First-principles data

H$_{2}$O on the +1%-strained MgO(001) surface
functional: PBE-D3
distance to the site: 2.22 Å
vacuum level shift: 0.15 eV

N$_{2}$ bound to the Zn atom in the −1% strained MgO(001) surface
functional: PBE-D3
distance to the site: 3.43 Å
vacuum level shift: 0.026 eV